DFT results

compound  system  method  remark  heat of formation [eV atom⁻¹]
MoSe₂Te₄W₂  isolated sheet  WC  doubtful: it includes the strain energy of another functional's geometry  -0.3